P42/nmc tetragonal ZrO<sub>2</sub>, Ni on 9.38% of cation sites, compensating O vacancies on 4.69% of O sites (relaxed lattice parameters and positions (zero stress), one Zr<sub>29</sub>Ni<sub>3</sub>O<sub>61</sub> SQS, no configurational averaging) was studied in r2SCAN+rVV10 (remark: not checked against measurements), where its minimum pseudocubic lattice parameter equals 5.067 angstrom, its intermediate pseudocubic lattice parameter equals 5.102 angstrom and its longest pseudocubic lattice parameter equals 5.113 angstrom.
antipolar orthorhombic (Pbca) ZrO2 with Ge on 12.5% of the cation sites, with the dopants filling adjacent cation planes in turn, normal to the polar phase's c axis (fully relaxed Zr<sub>28</sub>Ge<sub>4</sub>O<sub>64</sub> supercell) was studied in DFT-r2SCAN (remark: not checked against measurements), where its minimum pseudocubic lattice parameter equals 5.032 angstrom, its intermediate pseudocubic lattice parameter equals 5.035 angstrom and its longest pseudocubic lattice parameter equals 5.252 angstrom.
m-phase HfO<sub>2</sub> (P21/c) containing gadolinium at 3.12% and niobium at 3.12% of all cations (relaxed lattice parameters and positions (zero stress), one Hf<sub>30</sub>GdNbO<sub>64</sub> SQS, no configurational averaging) was studied in r2SCAN+rVV10 (remark: not checked against measurements), where its minimum pseudocubic lattice parameter equals 5.096 angstrom, its intermediate pseudocubic lattice parameter equals 5.194 angstrom and its longest pseudocubic lattice parameter equals 5.260 angstrom.
Within DFT-PBEsol, t-phase Hf<sub>0.5</sub>Zr<sub>0.5</sub>O<sub>2</sub> (space group P42/nmc) with 6.25 cation% Ge (+2% biaxial strain relative to the polar phase's (001) plane, lowest-energy orientation for this phase, one Hf<sub>15</sub>Zr<sub>15</sub>Ge<sub>2</sub>O<sub>64</sub> SQS cell) (remark: not checked against measurements; the tetragonal cell is distorted, and is tetragonal only on average) is found to have a minimum pseudocubic lattice parameter of 5.036 angstrom, an intermediate pseudocubic lattice parameter of 5.115 angstrom and a longest pseudocubic lattice parameter of 5.372 angstrom.
Within DFT-HSE06, t-phase (P42/nmc) HfO<sub>2</sub> containing 6.25 at.% Al on a cation basis and compensating V_O on 1.56% of the O sites, with Al successively filling adjacent cation planes parallel to (001) of the polar phase (fully relaxed Hf<sub>30</sub>Al<sub>2</sub>O<sub>63</sub> supercell) (remark: not checked against measurements; the tetragonal cell is distorted, and is tetragonal only on average) is found to have a minimum pseudocubic lattice parameter of 5.054 angstrom, an intermediate pseudocubic lattice parameter of 5.077 angstrom and a longest pseudocubic lattice parameter of 5.169 angstrom.
P42/nmc tetragonal ZrO<sub>2</sub>, Ga on 6.25% of cation sites, compensating O vacancies on 1.56% of O sites (+1% biaxial strain relative to the polar phase's (001) plane, lowest-energy orientation for this phase, one Zr<sub>30</sub>Ga<sub>2</sub>O<sub>63</sub> SQS cell) was studied in DFT (LDA) (remark: not checked against measurements), where its minimum pseudocubic lattice parameter equals 4.991 angstrom, its intermediate pseudocubic lattice parameter equals 5.057 angstrom and its longest pseudocubic lattice parameter equals 5.249 angstrom.
La+Nb co-substituted ZrO<sub>2</sub> with the tetragonal P42/nmc structure (cation-site fractions: 12.5% La, 12.5% Nb) (relaxed lattice parameters and positions (zero stress), one Zr<sub>24</sub>La<sub>4</sub>Nb<sub>4</sub>O<sub>64</sub> SQS, no configurational averaging) was studied in DFT (LDA) (remark: not checked against measurements), where its minimum pseudocubic lattice parameter equals 5.107 angstrom, its intermediate pseudocubic lattice parameter equals 5.120 angstrom and its longest pseudocubic lattice parameter equals 5.160 angstrom.
P42/nmc tetragonal ZrO<sub>2</sub>, Be on 3.12% of cation sites, compensating O vacancies on 1.56% of O sites (relaxed lattice parameters and positions (zero stress), one Zr<sub>31</sub>BeO<sub>63</sub> SQS, no configurational averaging) was studied in r2SCAN+rVV10 (remark: not checked against measurements), where its minimum pseudocubic lattice parameter equals 5.078 angstrom, its intermediate pseudocubic lattice parameter equals 5.080 angstrom and its longest pseudocubic lattice parameter equals 5.191 angstrom.